According to PBEsol on r2SCAN+rVV10 geometries, a free-standing (110) film of 7 cation layers cut from monoclinic (P21/c) ZrO2 (bare) (remark: not checked against measurements) has a surface energy γ (mean of both faces) of 1.57 J m-2, an E − E(bulk monoclinic P21/c) of 538.4 meV per cation and an absolute vacuum-level difference between the two surfaces of 0.07 eV.
At the PBEsol on r2SCAN+rVV10 geometries level, a free-standing (111) film of 5 cation layers cut from cubic P-43m HfO2 (at -1.5% biaxial strain, bare, held to its symmetry) (remark: not checked against measurements; keeps its phase only while its symmetry is held) shows a surface energy γ (mean of both faces, relative to the equally strained crystal) of 1.04 J m-2, an E − E_bulk(monoclinic P21/c, unstrained) of 448.1 meV per cation and an E_vac(P+ face) − E_vac(P− face) of -0.07 eV.
According to PBEsol on r2SCAN+rVV10 geometries, a free-standing (110) slab of polar orthorhombic (Pca21) Hf0.5Zr0.5O2 with 8 cation layers (polar axis c, Hf and Zr in alternate planes, at -3% biaxial strain, bare) (remark: not checked against measurements; it may have no barrier to the lower form; only metastable) has a surface energy γ (mean of both faces, relative to the equally strained crystal) of 1.75 J m-2, an E − E_bulk(monoclinic P21/c, unstrained) of 607.1 meV per cation and an absolute vacuum-level difference between the two surfaces of 0.01 eV.